Q: What does PBEsol ΔSCF on r2SCAN+rVV10 geometries give for a Cl atom (bonded to Sn, and to Hf of the surface; Cl-Sn 2.57 Å, Cl-surface Hf 2.64 Å) of intact adsorbed SnCl4 on hydroxylated m-HfO2(-111) with terminal and bridging OH coverages of 2.3 and 2.3 nm⁻² (coverage 0.76 per nm²) (remark: its lab check passed, but had no case like this; a bond of the surface opens)?
A: The binding energy Eb of the chlorine 2p3/2 level with respect to the vacuum level of the surface without adsorbates (calibrated to one measured line) is 204.03 eV.